Calculated properties

ilmenite TiFeO3; PBEsol (remark: doubtful: it includes the strain energy of another functional's geometry); E_f: -2.3 eV per atom [experiment: formation enthalpy = -295.55 kcal/mol (298 K)]
ZrVSe4 [Pc]; PBE (remark: doubtful: it includes the strain energy of another functional's geometry); E_f: -0.8 eV per atom
3C-SiC [F-43m]; PBE; E_f: -0.3 eV per atom [experiment: formation enthalpy = -65.3 kJ/mol (β, cubic, 298 K)]
CuInI4 [P-3m1]; PBE+D3(BJ); E_f: -0.5 eV per atom
WS2 [P6_3/mmc]; PBE+D3(BJ); E_f: -0.9 eV per atom [experiment: formation enthalpy = -62 kcal/mol (298 K)]
ScBa2BiO6 [P4/mmm]; LDA; E_f: -2.8 eV per atom
YInAlN3 [Imm2]; MACE-MPA-0 (machine-learned potential); E_f: -0.8 eV per atom
Hf3WTi2N6 [C2/m]; PET-OMAD-S (machine-learned potential); E_f: -1.6 eV per atom
zinc-blende BAs; PET-OMat-S (machine-learned potential); E_f: 0.0 eV per atom
PbZrO2Se [P4/mmm]; PBE; E_f: -1.9 eV per atom
InBP2 [P3m1]; WC; E_f: 0.1 eV per atom
Ge5C3 [P-43m]; PBE; E_f: 0.6 eV per atom
CuV2As2O10 [P2_1/c]; PBE+U; E_f: -1.9 eV per atom
WTa5Cr2N8 [C2/m]; MACE-MPA-0 (machine-learned potential); E_f: -0.8 eV per atom
rhombohedral K2Sn2O3; LDA; E_f: -1.7 eV per atom
PbSiGe2 [Ima2], C2 ordering; PET-OMAD-S (machine-learned potential); E_f: 0.2 eV per atom